Calculated properties

cubic Ru2VSi (Fm-3m) by vdW-DF3-opt2 (remark: in its own antiferromagnetic order) => net magnetic moment 0.00 μB/atom